r2SCAN meta-GGA gives CaHgZnS3 (P3m1, No. 156) an energy of formation of -1.0 eV/atom.
BEEF-vdW predicts that Ti2N2O (C2/m, No. 12) has an energy of formation of -1.8 eV/atom.
SevenNet-0 (machine-learned potential) predicts that FeRuSi8 (Cmmm, No. 65) has an energy of formation of -0.3 eV/atom.
optPBE-vdW predicts that Mo2IrNi (I4/mmm, No. 139) has an energy of formation of -0.1 eV/atom.
PBEsol+D3 gives CaGaPO (P3m1, No. 156) an energy of formation of -1.7 eV/atom.
PET-MAD-S 1.6 (machine-learned potential) gives K2Mg2AsSb (P4mm, No. 99) an energy of formation of -0.8 eV/atom.
GGA-PBEsol predicts that Tl2NbIO6 (R3m, No. 160) has an energy of formation of -1.3 eV/atom.
RPA@PBEsol gives WCo5 (P-62m, No. 189) (remark: doubtful: it includes the strain energy of another functional's geometry) an energy of formation of 0.1 eV/atom.
r2SCAN meta-GGA predicts that gallium arsenate (C2221, No. 20) has an energy of formation of -1.6 eV/atom. As measured, GaAsO4 (P3121) has a formation enthalpy of -240.6 kcal/mol (298 K).
r2SCAN meta-GGA gives CdZnSeTe (P3m1, No. 156) an energy of formation of -0.6 eV/atom.
r2SCAN meta-GGA predicts that Hf3S5Se (Cm, No. 8) (remark: doubtful: it includes the strain energy of another functional's geometry) has an energy of formation of -1.8 eV/atom.
r2SCAN meta-GGA gives LiHg2TlSe2S2 (C2, No. 5) an energy of formation of -0.5 eV/atom.
SevenNet-0 (machine-learned potential) gives AgZn2GaO4 (I-42m) an energy of formation of -1.3 eV/atom.
PET-MAD-S 1.6 (machine-learned potential) predicts that MgZr2Ge (P4/mmm, No. 123) has an energy of formation of -0.4 eV/atom.
HSE06 hybrid DFT predicts that RbNa2P (Fm-3m) has an energy of formation of -0.2 eV/atom.
HSE06 hybrid DFT gives C4Nb5Mo3 (Cm, No. 8) an energy of formation of -0.5 eV/atom.
GGA-PBEsol predicts that La2PtAu (R3m, No. 160) has an energy of formation of -0.9 eV/atom.
BLYP gives Ba2TiTaO6 (Fm-3m, No. 225) (remark: doubtful: it includes the strain energy of another functional's geometry) an energy of formation of -3.2 eV/atom.
r2SCAN+SOC gives Zn4S3Se (I4/mmm, No. 139) an energy of formation of -0.6 eV/atom.
BEEF-vdW gives Ag2ScAlO4 (P-6m2, No. 187) (periodic 2/2 multilayer) an energy of formation of -2.1 eV/atom.
OFR2 gives stannite Cu2HgSiTe4 (remark: doubtful: it includes the strain energy of another functional's geometry) an energy of formation of -0.1 eV/atom.
HSE06+D3(BJ) gives Ti3SeS5 (R3, No. 146) an energy of formation of -1.5 eV/atom.
optB88-vdW predicts that MgCd2InPd6Si2 (R3m, No. 160) has an energy of formation of -0.5 eV/atom.
GGA-PBEsol predicts that Ag2HgBr2I2 (P1, No. 1) has an energy of formation of -0.5 eV/atom.
r2SCAN meta-GGA gives Na2Ga2SeTe3 (C2, No. 5) an energy of formation of -0.8 eV/atom.
r2SCAN meta-GGA predicts that SrAl2Po4 (I422, No. 97) has an energy of formation of -0.7 eV/atom.
GGA-PBEsol predicts that TiPdNiAl (F-43m) has an energy of formation of -0.7 eV/atom.
GGA-PBEsol gives Al8NP7 (P-4m2, No. 115) an energy of formation of -0.6 eV/atom.
GGA-PBEsol predicts that TiTaZn2 (P4/mmm, No. 123) has an energy of formation of -0.1 eV/atom.
r2SCAN meta-GGA gives CaAu2GaGe (I4mm) an energy of formation of -0.5 eV/atom.
PET-OMAD-S (machine-learned potential) gives CsRbAl2S4 (C2, No. 5) an energy of formation of -1.3 eV/atom.
r2SCAN meta-GGA gives KZnAs (P-6m2, No. 187) an energy of formation of -0.6 eV/atom.